ωB97M-V//ωB97X-D3(BJ) run on gas-phase dissociation Ga(OH)(Me-amd)2⁺ → Ga(OH)(Me-amd)⁺ + Me-amd, Me-amd: N,N'-dimethylacetamidinato (remark: not checked against measurements) finished: 0 K dissociation energy = 2.42 eV
ωB97M-V//ωB97X-D3(BJ) run on gas-phase dissociation Y(NH2)(NEtMe)2⁻ → Y(NH2)(NEtMe) + NEtMe⁻ (remark: not checked against measurements) finished: 0 K dissociation energy = 3.26 eV
ωB97M-V//ωB97X-D3(BJ) run on isolated VCl₃(NiPr₂)⁺ dissociating to VCl₃ and NiPr₂⁺ in a rearranged form (remark: not checked against measurements; the double hybrid and the other functionals disagree; the ion is at best metastable) finished: 0 K dissociation energy = -1.06 eV
ωB97M-V//ωB97X-D3(BJ) run on gas-phase dissociation GaCl2(SMe)⁺ → GaCl2 + SMe⁺ (rearranged) (remark: not checked against measurements) finished: 0 K dissociation energy = 1.71 eV
ωB97M-V//ωB97X-D3(BJ) run on the gas-phase dissociation ScCl3(PMe3)⁻ → ScCl3⁻ + PMe3 (remark: not checked against measurements) finished: 0 K dissociation energy = 0.45 eV
ωB97M-V//ωB97X-D3(BJ) run on gas-phase dissociation PdCl2(cod)⁺ → PdCl(cod)⁺ + Cl, cod: 1,5-cyclooctadiene (remark: not checked against measurements) finished: 0 K dissociation energy = 1.39 eV
ωB97M-V//ωB97X-D3(BJ) run on gas-phase dissociation Y(OH)(OiPr)2⁺ → Y(OH)(OiPr) + OiPr⁺ (rearranged) (remark: not checked against measurements) finished: 0 K dissociation energy = 1.90 eV
ωB97M-V//ωB97X-D3(BJ) run on gas-phase dissociation MnCp(CO)2(PH3)⁺ → MnCp(CO)(PH3) + CO⁺ (remark: not checked against measurements; the double hybrid and the other functionals disagree; a ground state's spin is unsure) finished: 0 K dissociation energy = 9.27 eV
ωB97M-V//ωB97X-D3(BJ) run on gas-phase dissociation Zr(NHMe)(NMe2)3⁻ → Zr(NMe2)3 + NHMe⁻ (remark: not checked against measurements; the ion is at best metastable) finished: 0 K dissociation energy = 3.19 eV
ωB97M-V//ωB97X-D3(BJ) run on gas-phase dissociation MgCp(vinyl)⁻ → Mg(vinyl) + Cp⁻ (remark: not checked against measurements; the ion is at best metastable) finished: 0 K dissociation energy = 1.75 eV
ωB97M-V//ωB97X-D3(BJ) run on gas-phase dissociation Ni(OH)(iPr-amd)⁻ → Ni(iPr-amd) + OH⁻, iPr-amd: N,N'-diisopropylacetamidinato (remark: not checked against measurements) finished: 0 K dissociation energy = 3.12 eV
ωB97M-V//ωB97X-D3(BJ) run on gas-phase dissociation CoCp(CO)(NMe3)⁻ (in loosely held pieces) → CoCp(NMe3)⁻ (as loosely held pieces) + CO (remark: not checked against measurements; spin-contaminated) finished: 0 K dissociation energy = 2.05 eV
ωB97M-V//ωB97X-D3(BJ) run on the gas-phase dissociation ScCl2(OSiMe3)⁺ → ScCl2 + OSiMe3⁺ (rearranged) (remark: not checked against measurements; unsure, as CCSD(T) disagrees) finished: 0 K dissociation energy = 2.35 eV
ωB97M-V//ωB97X-D3(BJ) run on the gas-phase dissociation TiCl3(NMe2)⁺ → TiCl3 + NMe2⁺ (rearranged) (remark: not checked against measurements; unsure, as CCSD(T) disagrees; the ion is at best metastable) finished: 0 K dissociation energy = -0.09 eV
ωB97M-V//ωB97X-D3(BJ) run on the gas-phase dissociation Cu(OH)(iPr-amd)⁻ (rearranged) → Cu(iPr-amd)⁻ (rearranged) + OH, iPr-amd: N,N'-diisopropylacetamidinato (remark: not checked against measurements; the double hybrid and the other functionals disagree) finished: 0 K dissociation energy = 4.65 eV
ωB97M-V//ωB97X-D3(BJ) run on gas-phase dissociation Ni(Me-amd)2⁻ → Ni(Me-amd) + Me-amd⁻, Me-amd: N,N'-dimethylacetamidinato (remark: not checked against measurements) finished: 0 K dissociation energy = 2.17 eV
ωB97M-V//ωB97X-D3(BJ) run on the gas-phase dissociation Hf(NMe2)3(OSiH3)⁻ → Hf(NMe2)3⁻ + SiH3O (remark: not checked against measurements; the ion is at best metastable) finished: 0 K dissociation energy = 5.52 eV
ωB97M-V//ωB97X-D3(BJ) run on gas-phase dissociation GaCpMe2⁻ → GaMe2⁻ + Cp (remark: not checked against measurements) finished: 0 K dissociation energy = 2.05 eV
ωB97M-V//ωB97X-D3(BJ) run on gas-phase dissociation Hf(NHtBu)(OMe)3⁺ → Hf(OMe)3 + NHtBu⁺ (rearranged) (remark: not checked against measurements) finished: 0 K dissociation energy = 1.77 eV
ωB97M-V//ωB97X-D3(BJ) run on the gas-phase dissociation BMe2(acac)⁻ → BMe2⁻ + acac, acac: acetylacetonato (remark: not checked against measurements) finished: 0 K dissociation energy = 6.16 eV
ωB97M-V//ωB97X-D3(BJ) run on the gas-phase dissociation GaCpMe2⁻ → GaCpMe + CH3⁻ (remark: not checked against measurements) finished: 0 K dissociation energy = 3.17 eV
ωB97M-V//ωB97X-D3(BJ) run on gas-phase dissociation CrO2Et2⁻ → CrO2Et⁻ (rearranged) + C2H5 (remark: not checked against measurements; unsure, as CCSD(T) disagrees; the double hybrid and the other functionals disagree) finished: 0 K dissociation energy = 1.96 eV
ωB97M-V//ωB97X-D3(BJ) run on gas-phase dissociation AlMe2(hmds)⁺ → AlMe(hmds) + CH3⁺, hmds: bis(trimethylsilyl)amido (remark: not checked against measurements) finished: 0 K dissociation energy = 5.52 eV